Calculated properties

Task: estimate the DFT-r2SCAN result for PoO<sub>2</sub> (Fm-3m).
Answer: calculated E<sub>g</sub> 1.95 eV

Task: estimate the DFT-r2SCAN result for NbK<sub>2</sub>As<sub>2</sub> (Ibam).
Answer: calculated E<sub>g</sub> 0.46 eV

Q: What does r²SCAN+rVV10 give for CaLuAgTe3 (Pnma)?
A: The calculated E<sub>g</sub> is 1.09 eV.

Q: What does DFT-r2SCAN give for Pd<sub>2</sub>Ni (P4/mmm)?
A: The calculated E<sub>g</sub> is 0.00 eV.

In experiments on TiBaO3 (P4mm), the band gap is 3.3 eV (n-type).
Task: estimate the r²SCANh result for tetragonal TiBaO<sub>3</sub>.
Answer: calculated E<sub>g</sub> 3.08 eV

In the lab, AuCs (Pm-3m) shows an optical gap of 2.5 eV (strong excitonic absorption threshold, weaker absorption at lower energies, optical absorption).
Task: estimate the DFT-HSE06 result for AuCs (P-43n).
Answer: calculated E<sub>g</sub> 1.62 eV

Q: What does DFT-r2SCAN give for ordered In<sub>0.5</sub>Al<sub>1.5</sub>O<sub>3</sub> (Pna2<sub>1</sub>)?
A: The calculated E<sub>g</sub> is 4.21 eV.

Task: estimate the r²SCAN+U result for hulsite (Fe<sub>3</sub>O<sub>5</sub>B).
Answer: calculated E<sub>g</sub> 0.71 eV